We ran RPBE//r2SCAN+rVV10 on the etch step (*Si)2(*SiH)SiH + Cl2(g) → (*Si)(*SiH)SiHCl + *SiCl (Cl2 breaking the Si-Si back bond) on dimer-reconstructed Si(100)-(2×1) surface with each dimer atom capped by one H (1.18 nm² cell) (remark: not checked against measurements) and found that its adsorption energy of the unreacted molecule (negative = exothermic) is 0.11 eV.

We ran HSE06-D3(BJ)//r2SCAN+rVV10 with a ωB97M-V cluster correction on the etch step (*O)3SiCl + H2O(g) → (*O)3Si(OH) + HCl(g) (H2O replacing Cl) on α-cristobalite SiO2(101) with 4.9 single silanols per nm² (1.63 nm² cell) (remark: not checked against measurements) and found that its adsorption energy of the pre-reaction complex (negative if exothermic) is -0.73 eV, its ΔE (separated reactants → separated products) is -0.17 eV, its relative energy of the adsorbed product state (separated reactants = 0) is -0.55 eV and its E_des of the gaseous product is 0.38 eV.